{"compound": "alpha-cristobalite SiO₂ (101) surface carrying 4.9 × 10¹⁴ single silanols/cm²", "system": "band of the bend of OH bonded to Mg and Si (one mode per cell) at the reacting site after the step O-SiMe3* + MgCp2 → O-Mg(C5H5)* + Si(C5H5)Me3 (earlier: SiMe3(NMe2) binds at O-H and loses NMe2 as HNMe2), cell area 1.6 nm²", "method": "r2SCAN+rVV10", "remark": "such values missed their lab check in r2SCAN+rVV10; the product may have lower forms", "harmonic wavenumber [cm-1]": 994}